amorphous InGaZnO4 of low density (5.53 g/cm³), In atom (with a share of the trapped electrons; neighbours O at 2.14, 2.21, 2.24 and 2.36 Å; nearest metal Ga at 2.80 Å; 1.82 Å from the defect) at an O vacancy (charge 0; the missing O was bonded to 1 In, 1 Ga and 1 Zn; nearest metals Ga at 1.6 Å, In at 1.8 Å, Zn at 1.9 Å, Zn at 3.1 Å and Zn at 3.1 Å) by r2SCAN meta-GGA (remark: such values missed their lab check, which had only other elements; a learned potential made the glass; includes a lasting rearrangement of the glass) → indium-115 quadrupolar coupling C_Q -190 MHz, quadrupole asymmetry parameter η 0.42